Computed values

Sr2AlTaO6 [P4/mmm], +1.5% biaxial strain in the (001) plane; r²SCAN; V/N 12 Å^3/atom